Calculations on LuY3Ag2 (P4/mmm) with MACE-MPA-0 (machine-learned potential) (remark: without LO-TO splitting) yield a highest-frequency Γ mode without LO–TO splitting of 118 cm^-1.

With PET-OMat-S+D3(BJ) (machine-learned potential), we obtain for LuAlBr6 (C2) a Voigt–Reuss–Hill shear modulus of 8.61 GPa, a Young's modulus (Voigt–Reuss–Hill average) of 21.85 GPa, a frequency of the highest optical mode at Γ in the computed cell of 296.9 cm^-1 and a Poisson's ratio from the Hill-averaged bulk and shear moduli of 0.269.

With DFT-PBEsol, we obtain for Pd2AgSn2 (P-3m1, no. 164) an E_f of -0.41 eV/atom.

With SevenNet-l3i5 (machine-learned potential), we obtain for TiTaC (R3m) an E_f of -0.65 eV/atom.

With r2SCAN+SOC, we obtain for Cd3Sn2SeTe4 (I4mm, no. 107) (on the lattice of Pb3Sn2SeTe4) (remark: doubtful: a control may not isolate what it is meant to, or may not be quite as described) a density of states N(E) averaged over approximately EF ± 0.2 eV of 0.170 states/eV per atom.

With r2SCAN+D3(BJ), we obtain for yavapaiite-type BaZrP2O8 an E_f of -3.10 eV/atom.

With DFT-r2SCAN, we obtain for Cu2Sc2SeSTe2 (C2, no. 5) a mass density of 5.483 g cm⁻³, a mean nearest-neighbour (NN) spacing of 2.441 Å, a lattice parameter a of 13.61 Å, a unit-cell edge length b of 4.227 Å, a unit-cell parameter c of 6.396 Å and a β (conventional cell) of 106.3 °.

With DFT-r2SCAN, we obtain for CaZrGeO5 (C2/c) a shortest Ge–neighbor distance in the first coordination shell of 1.753 Å and a first-shell Ge bond distance (max.) of 1.758 Å.